Computed values

crystal & symmetry & system & theory & valence band maximum below the vacuum level [eV] \\
\hline
CrSeI & Pmmn, no. 59 & ultrathin sheet, 1L & HSEsol & 6.11 \\